SevenNet-0 (machine-learned potential) gives Cs3SeO4F [I4/mcm] (remark: without LO-TO splitting) a top zone-centre optical mode of 796 cm^-1. DFT-PBEsol predicts that Mn₄SnC₂As [P6̄m2, no. 187] (remark: not the ground state; without LO-TO splitting) has a top zone-centre optical mode of 607 cm^-1. DFT-PBEsol predicts that Ag₄InSn₂Sb [Pmm2, no. 25] (remark: without LO-TO splitting) has a top zone-centre optical mode of 148 cm^-1. PET-OMat-S (machine-learned potential) predicts that TaIr₂ [Cmmm, no. 65] (remark: without LO-TO splitting) has a top zone-centre optical mode of 196 cm^-1. DFT-HSE06 gives Hf₄Si₂GeZn [P6̄m2, no. 187] (remark: without LO-TO splitting) a top zone-centre optical mode of 381 cm^-1. PET-OMat-S (machine-learned potential) gives RhSnTe [P2₁/c, no. 14] (remark: without LO-TO splitting) a top zone-centre optical mode of 221 cm^-1. DFT-PBEsol predicts that La2ZrO2 [I4/mmm] (remark: without LO-TO splitting) has a top zone-centre optical mode of 460 cm^-1. PET-OMat-S (machine-learned potential) gives Fe₃AlGe₂ [P6/mmm, no. 191] (remark: without LO-TO splitting) a top zone-centre optical mode of 373 cm^-1. MACE-MPA-0 (machine-learned potential) gives Hf₃Ta₂CrN₆ [P3m1, no. 156] (remark: without LO-TO splitting) a top zone-centre optical mode of 622 cm^-1. DFT-PBEsol predicts that Ag₂MgGeS₄ [I4̄2m, no. 121] (remark: without LO-TO splitting) has a top zone-centre optical mode of 401 cm^-1. PET-OMat-S (machine-learned potential) predicts that CsSbN₂ [Fd3̄m, no. 227] (remark: without LO-TO splitting) has a top zone-centre optical mode of 970 cm^-1. PET-OMat-S (machine-learned potential) predicts that Ru₂NiAl [P4/mmm, no. 123] (remark: without LO-TO splitting) has a top zone-centre optical mode of 350 cm^-1.